First-principles data

| Crystal | Space group | Case | Functional | Theoretical E_gap [eV] |
|---|---|---|---|---|
| orthorhombic Al2TeSe | Fmmm | same cell size and shape as Ga2TeSe | DFT (PBE) | 0.0 |